DFT results

α-CaF2(111) grown on tetragonal lead titanate (100), fit 2 by r²SCAN+rVV10 -> work of separation 0.837 J m⁻², shortest distance across the interface 2.01 Å, dipole-induced potential shift at the interface -0.312 eV
tetragonal TaRu(110) grown on hexagonal tungsten diselenide (0001) by r²SCAN+rVV10 (remark: this method failed a lab check: work of separation) -> work of separation 1.11 J m⁻²
Fm-3m Pb(111) on P63mc GaN(10-10) by r²SCAN+rVV10 (remark: this method failed a lab check: work of separation) -> work of separation 1.12 J m⁻²
cubic yttrium dihydride (111) grown on hexagonal aluminum nitride (10-10) by r²SCAN+rVV10 (remark: this method failed a lab check: work of separation) -> work of separation 1.61 J m⁻²
orthorhombic molybdenum trioxide (100) grown on orthorhombic potassium trisulfide (110) by r²SCAN+rVV10 -> work of separation 0.304 J m⁻², shortest distance across the interface 2.60 Å, dipole-induced potential shift at the interface 2.36 eV
B2 TmTl(100) grown on cubic barium zirconate (100) by r²SCAN+rVV10 (remark: this method failed a lab check: work of separation) -> work of separation 2.18 J m⁻²
P63/mmc Ti3Al(0001) on P4/nmm NdOCl(001) by r²SCAN+rVV10 (remark: this method failed a lab check: work of separation) -> work of separation 0.827 J m⁻²
cubic ceria(111) grown on cubic gallium phosphide (111)A, fit 3 by r²SCAN+rVV10 -> work of separation 1.44 J m⁻², shortest distance across the interface 1.93 Å, dipole-induced potential shift at the interface -0.121 eV
Fm-3m Yb(100) on Fm-3m MgS(100) by r²SCAN+rVV10 (remark: this method failed a lab check: work of separation) -> work of separation 1.16 J m⁻²
delafossite PtCoO2(0001) grown on cubic niobium-germanium(100), fit 3 by r²SCAN+rVV10 -> work of separation 6.23 J m⁻², shortest distance across the interface 2.37 Å, ΔΦ (PtCoO2 relative to Nb3Ge) 1.48 eV
hexagonal PtSn(10-10) grown on hexagonal aluminum nitride (11-20) by r²SCAN+rVV10 (remark: this method failed a lab check: work of separation) -> work of separation 1.30 J m⁻²
trigonal praseodymium oxyselenide (01-11) grown on cubic cadmium telluride (110) by r²SCAN+rVV10 -> work of separation 0.319 J m⁻², shortest distance across the interface 2.30 Å, dipole-induced potential shift at the interface -0.711 eV